Simulation summary

At the SevenNet-l3i5 (machine-learned potential) level, Ca5O4Se (C2/m) shows a heat of formation of -2.6 eV atom⁻¹.
According to PBEsol, Cs3K2AuSb2 (R-3m) has a heat of formation of -0.5 eV atom⁻¹.
At the AM05 level, Ti4Mn3Rh (P4/mmm) (remark: doubtful: it includes the strain energy of another functional's geometry) shows a heat of formation of -0.4 eV atom⁻¹.
According to PBEsol, ScHf3C2Se2 (P3m1) has a heat of formation of -1.3 eV atom⁻¹.
According to r2SCAN, Ag2Sn3SiAs6 (P1) has a heat of formation of 0.0 eV atom⁻¹.
According to PET-OMat-S (machine-learned potential), BeHgCuTe3 (Imm2) has a heat of formation of -0.2 eV atom⁻¹.
According to PBEsol, CoGeO3 (cobalt metagermanate) (R32) has a heat of formation of -1.2 eV atom⁻¹.
According to PBEsol, Pd6Se (R-3m) has a heat of formation of 0.0 eV atom⁻¹.
At the rSCAN level, Pb3BeSSe3 (Cm) (remark: doubtful: it includes the strain energy of another functional's geometry) shows a heat of formation of -0.6 eV atom⁻¹.
According to PBEsol, Ba2AgB2O6 (C2/m) has a heat of formation of -2.4 eV atom⁻¹.
According to LDA, SrAuGe2 (Cmcm) (remark: doubtful: it includes the strain energy of another functional's geometry) has a heat of formation of -0.6 eV atom⁻¹.
At the r2SCAN level, Sr2CdO3 (I4/mmm) shows a heat of formation of -2.4 eV atom⁻¹.